Ni5HfO4(BO3)2 in Pnma | r2SCAN+U | effective electron mass in the b direction 3.0 m_0 | electron effective mass along [100] 49 m_0
C15H13F2NO4 in P-1 | r2SCAN+rVV10 | conduction-band effective mass at 4° from the a axis 2.5 m_0 | electron effective mass m* along a direction tilted 10° from the reciprocal axis b* 9.5 m_0
Fe₁₀O₉F₁₁ in Pm | r2SCAN+U | electron effective mass me* at 4° from c 48 m_0
Rb₃LaP₂O₈ in P-3m1 | r²SCAN | effective mass of electrons along the crystallographic c axis 41 m_0